DFT results

crystal	symmetry	theory	remark	mixing energy relative to Cs₂InBr₅ and Rb₂InBr₅ in the P4/mmm structure [meV atom⁻¹]
CsRbInBr5	Pmmm	HSE06	doubtful: the cell and its end members may not have kept one structure	0.110